First-principles data

When cesium copper arsenide (CsCuAs) [#12] is calculated with PBEsol, the min. optical phonon freq. at Γ (imag. as negative) is 33.52 1/cm.
When the La-Pd-Ga-Al compound LaPdGaAl$_2$ [#44] is calculated with PET-MAD-S 1.6 (machine-learned potential), the min. optical phonon freq. at Γ (imag. as negative) is 73.62 1/cm.
When Ag5Cu [P4/mmm] is calculated with EAM (force field), the min. optical phonon freq. at Γ (imag. as negative) is 58.33 1/cm.
We ran PBEsol on the Ca-Ag-Ga compound CaAg$_2$Ga [#166] and found that its min. optical phonon freq. at Γ (imag. as negative) is 32.23 1/cm.
We ran EAM (force field) on the Pd-Au-Cu compound Pd$_3$Au$_4$Cu [#12] and found that its min. optical phonon freq. at Γ (imag. as negative) is 60.34 1/cm.
We ran MACE-MPA-0 (machine-learned potential) on the V-Mo compound V$_3$Mo$_4$ [#139] and found that its min. optical phonon freq. at Γ (imag. as negative) is 82.30 1/cm.
We ran PET-OMat-S (machine-learned potential) on the Nb-Mo-Co compound Nb$_5$Mo$_4$Co [#123] and found that its min. optical phonon freq. at Γ (imag. as negative) is 45.49 1/cm.
We ran PBEsol on the Ag-Cu compound AgCu [#65] and found that its min. optical phonon freq. at Γ (imag. as negative) is 79.95 1/cm.
We ran Stillinger-Weber (force field) on Cd$_2$HgS$_2$Te [#44] and found that its min. optical phonon freq. at Γ (imag. as negative) is 67.58 1/cm.
When magnesium zinc silicide (Mg$_2$ZnSi) [#38] is calculated with PET-OMAD-S (machine-learned potential), the min. optical phonon freq. at Γ (imag. as negative) is 150.5 1/cm.
When the Au-Cu-In-Sn compound Au$_2$Cu$_3$InSn$_6$ [#148] is calculated with PET-OMat-S (machine-learned potential), the min. optical phonon freq. at Γ (imag. as negative) is 24.19 1/cm.
We ran PBEsol on As$_5$BGa$_2$In$_2$ [#160] and found that its min. optical phonon freq. at Γ (imag. as negative) is 35.08 1/cm.
We ran rigid-ion Morse (force field) on GeO$_6$SiSn [#149] and found that its min. optical phonon freq. at Γ (imag. as negative) is 190.0 1/cm.
We ran PBEsol on strontium calcium telluride (SrCa$_2$Te$_3$) [#71] and found that its min. optical phonon freq. at Γ (imag. as negative) is 63.88 1/cm.
When the Y-Zn-Sn compound Y$_2$ZnSn [#11] is calculated with PET-OMat-S (machine-learned potential), the min. optical phonon freq. at Γ (imag. as negative) is 62.53 1/cm.
We ran MACE-MPA-0 (machine-learned potential) on the Pt-Ag compound Pt$_7$Ag$_5$ [#12] and found that its min. optical phonon freq. at Γ (imag. as negative) is 61.52 1/cm.